DFT results

amorphous Ge19Se72S9 (at.%) was studied in r2SCAN+rVV10 (remark: a learned potential made the glass), where its specific heat capacity in the harmonic approximation at 500 K equals 0.331 J/(g K) and its specific heat capacity in the harmonic approximation at 600 K equals 0.334 J/(g K).

Within HSE, interstitial C in amorphous Zr2Al2O7 (remark: this method failed its lab check; a learned potential made the glass) is found to have a site-to-site spread (1σ) of the (+1/-2) transition level above the valence band maximum of 0.22 eV and a site-to-site spread (1σ) of the (+2/-4) transition level above the valence band maximum of 0.21 eV.